Task: estimate the r²SCAN result for a free-standing 1.86 nm thick (111) film of Cu (Fm-3m) (9 atomic layers, with 9 F atoms/nm² adsorbed in an ordered layer on the top face, 300 K, current along [10-1], by projection on atomic spheres).
Answer: fraction of the ballistic conductance carried by the adsorbed F atoms 1.3 %, relative contribution of atomic layer 1 from the top to the ballistic conductance 9.4 %, relative contribution of atomic layer 2 from the top to the ballistic conductance 10.5 %, relative contribution of atomic layer 3 from the top to the ballistic conductance 11.2 %, relative contribution of atomic layer 4 from the top to the ballistic conductance 11.3 % and relative contribution of atomic layer 5 from the top to the ballistic conductance 11.4 %

Q: What does r²SCAN give for a freestanding (111) thin film (t = 1.11 nm) of Ir (Fm-3m) (5 atomic layers, with 7.8 O atoms/nm² adsorbed in an ordered layer on the top face, 300 K, current along [10-1], by projection on atomic spheres)?
A: The fraction of the ballistic conductance carried by the adsorbed O atoms is 1.4 %, the relative contribution of atomic layer 1 from the top to the ballistic conductance is 17.5 %, the relative contribution of atomic layer 2 from the top to the ballistic conductance is 19.1 %, the relative contribution of atomic layer 3 from the top to the ballistic conductance is 16.7 %, the relative contribution of atomic layer 4 from the top to the ballistic conductance is 20.4 % and the relative contribution of atomic layer 5 from the top to the ballistic conductance is 25.0 %.